Ca$_{2}$SnPbAsP [P4mm] (1/1 superlattice) was studied in DFT-PBEsol, where its density of states within about 0.4 eV of the Fermi energy equals 0.235 states/eV per atom, its VRH shear modulus G equals 25.20 GPa, its Young's modulus (Voigt–Reuss–Hill average) equals 63.83 GPa, its elastic tensor component C$_{11}$ equals 79.60 GPa, its elastic tensor component C$_{12}$ equals 50.07 GPa and its elastic tensor component C$_{13}$ equals 17.17 GPa. BaAg$_{2}$ [P6/mmm] was studied in DFT-PBEsol, where its formation energy from the elements equals -0.2 eV per atom. anti-CdI2-type Ti$_{2}$O was studied in DFT (LDA), where its density of states within about 0.4 eV of the Fermi energy equals 0.440 states/eV per atom. Within DFT (r2SCAN), YCo2Si [Cmcm] is found to have a calculated E$_{gap}$ of 0.0 eV. Hf$_{2}$Zr$_{2}$CN$_{2}$ [I-4m2] (1/1 superlattice) was studied in LAK (remark: doubtful: it includes the strain energy of another functional's geometry), where its formation energy from the elements equals -1.3 eV per atom. Within DFT (r2SCAN), Hf4V [C2/m] is found to have a mean V–neighbor distance (8 nearest neighbors) of 2.924 Å. Within DFT-PBEsol, NbMoIr$_{2}$Co$_{4}$ [Pm] (1/1 superlattice) is found to have an atomic volume of 12 A^3/atom. Within PBEsol+DMFT, Cr$_{2}$C [I4/mcm] is found to have a maximum PM-phase persistent d-shell moment of 0.207 μ_B, a maximum short-time (τ = 0) d-shell moment of 1.887 μ_B and a quasiparticle mass renormalization of 1.249. Au2NiGa [I4/mmm] was studied in SevenNet-l3i5 (machine-learned potential) (remark: doubtful: it relaxed to a cell whose proportions differ from the given one's by over 8%), where its atomic volume equals 16 A^3/atom. Within AM05, beta-TiCu$_{3}$ is found to have a density of states within about 0.4 eV of the Fermi energy of 0.601 states/eV per atom. Within PET-OMat-S (machine-learned potential), CsRbZn$_{2}$SbP [P-3m1] (2/2 superlattice) is found to have an elastic tensor component C$_{44}$ of 10.65 GPa, a VRH Poisson's ratio of 0.230, a longitudinal acoustic velocity (polycrystalline average) of 3.414 km/s, a transverse sound velocity v$_{t}$ of the polycrystalline aggregate of 2.022 km/s and a Debye temperature derived from elastic moduli of 209.2 K. Within r2SCAN+SOC, Nd$_{2}$CdHg [P4/mmm] (1/1 superlattice) (remark: doubtful: differences from other cells or methods may come from unequal k-meshes, smearings or other settings) is found to have a magnetic moment of 1.9 μB/atom. Within MGGAC, RhPt2Ga2 [Cmmm] is found to have a density of states within about 0.4 eV of the Fermi energy of 0.276 states/eV per atom. MgSc$_{2}$O [R-3m] was studied in MS-PBEl (remark: doubtful: it includes the strain energy of another functional's geometry), where its formation energy from the elements equals -1.4 eV per atom. YBiIn$_{2}$O$_{6}$ [P-3m1] (1/1 superlattice) was studied in DFT (r2SCAN), where its formation energy from the elements equals -2.2 eV per atom. Within SevenNet-0 (machine-learned potential), CaIrPtGe$_{2}$ [P4/nmm] is found to have an atomic volume of 19 A^3/atom. Within HISS, TiPt$_{4}$ [R-3m] is found to have a calculated E$_{gap}$ of 0.0 eV. Within DFT-PBEsol, Sc$_{2}$TaNbN$_{4}$ [R3m] (2/2 superlattice) is found to have a formation energy from the elements of -1.7 eV per atom. Within MACE-MPA-0 (machine-learned potential), Ti$_{6}$CN$_{2}$ [P-31m] is found to have a formation energy from the elements of -1.1 eV per atom. CoPdNi$_{2}$ [R-3m] was studied in SevenNet-l3i5 (machine-learned potential), where its bulk modulus equals 276 GPa. Within DFT (r2SCAN), Rb2AgCuTe2 (rubidium silver copper telluride) [#187] is found to have a formation energy from the elements of -0.7 eV per atom. Sc$_{4}$InGaS$_{2}$ [P-6m2] (1/1 superlattice) was studied in SevenNet-l3i5 (machine-learned potential), where its bulk modulus equals 90 GPa. Within SCAN, CaCoRuSiGe [P4mm] (2/2 superlattice) (remark: doubtful: it includes the strain energy of another functional's geometry) is found to have a formation energy from the elements of -0.6 eV per atom. Within PET-OMat-S (machine-learned potential), Ba$_{3}$PtPd$_{4}$Au$_{4}$ [P2] (2/2 superlattice) is found to have a VRH shear modulus G of 29.20 GPa, a Young's modulus (Voigt–Reuss–Hill average) of 78.14 GPa, a VRH Poisson's ratio of 0.338, a longitudinal acoustic velocity (polycrystalline average) of 3.245 km/s, a transverse sound velocity v$_{t}$ of the polycrystalline aggregate of 1.605 km/s and a Debye temperature derived from elastic moduli of 190.8 K. Within SevenNet-0 (machine-learned potential), Zn4S2SeTe [I-4] is found to have a bulk modulus of 58 GPa. Within DFT (LDA), Ca3MgN [Pm-3m] is found to have a density of states within about 0.4 eV of the Fermi energy of 0.699 states/eV per atom. Within DFT (r2SCAN), Ta$_{4}$WRu$_{3}$ [P4/mmm] is found to have a ρ of 15.73 g cm⁻³, an average nearest-neighbor distance ⟨d$_{NN}$⟩ of 2.734 Å, a unit-cell parameter a of 3.188 Å, a cell parameter along the c axis of 12.58 Å and a mean Ta–neighbor distance (8 nearest neighbors) of 2.749 Å. Within DFT-PBEsol, HfTaW$_{2}$Si$_{2}$ [Fmm2] is found to have a calculated E$_{gap}$ of 0.0 eV. Within DFT (LDA), CoPtNiSi3 (cobalt platinum nickel silicide) [#160] (remark: doubtful: it includes the strain energy of another functional's geometry) is found to have a formation energy from the elements of -0.4 eV per atom. TaMn$_{2}$B [Cmcm] was studied in DFT (r2SCAN) (remark: doubtful: it includes the strain energy of another functional's geometry), where its formation energy from the elements equals -0.3 eV per atom. Within MACE-MPA-0 (machine-learned potential), BaCaO4 [Cmmm] (1 + 1 superlattice) is found to have an atomic volume of 15 A^3/atom. orthorhombic Lu2NiIrAl4 [#38] (m/n superlattice, m = 1, n = 1) was studied in PBEsol+DMFT, where its calculated E$_{gap}$ equals 0.0 eV.